DFT results

trigonal lithium niobate, substitutional H on the O site by HSE06 → distance from the H atom to its nearest neighbour, O (charge +3) 0.98 Å, displacement of the H atom from the lattice site (charge +3) 2.94 Å, distance from the H atom to its nearest neighbour, Nb (charge +1) 2.02 Å, displacement of the H atom from the lattice site (charge +1) 0.08 Å, distance from the H atom to its nearest neighbour, Nb (charge 0) 1.98 Å, displacement of the H atom from the lattice site (charge 0) 0.08 Å
baddeleyite (zirconia), H interstitial by DD-RSH-CAM → distance from the H atom to its nearest neighbour, O (charge +1) 0.96 Å, distance from the H atom to its nearest neighbour, Zr (charge -1) 2.00 Å